First-principles data

Compound  Space group  Case  Method  Result
TiCoNiCu(110) slab  P4mm, tetragonal  film thickness 6.3 Å  r2SCAN  density of states within about 0.2 eV of the Fermi energy 0.603 states/eV per atom; DOS spin polarization near EF -22.05 %; maximum spin magnetic moment on a single atom 1.246 Bohr magnetons
FeCo4(0001) slab  R-3m, rhombohedral  film thickness 12.0 Å  optB88-vdW  density of states within about 0.2 eV of the Fermi energy 1.083 states/eV per atom; DOS spin polarization near EF -73.91 %; maximum spin magnetic moment on a single atom 2.607 Bohr magnetons
Pt2PdGe4  R-3m  -  r²SCAN+SOC  density of states within about 0.2 eV of the Fermi energy 0.331 states/eV per atom
Ti2NbRu3(110) slab  P4/mmm, tetragonal  film thickness 8.7 Å  PBEsol  density of states within about 0.2 eV of the Fermi energy 0.701 states/eV per atom